DFT results

compound	symmetry	case	theory	remark	energy relative to the R-3c structure [meV/atom]
ferroelectric LiNbO₃	R3c	starting from the monoclinic Cc structure	DFT-PBEsol	doubtful: it includes the strain energy of another functional's geometry	-25.39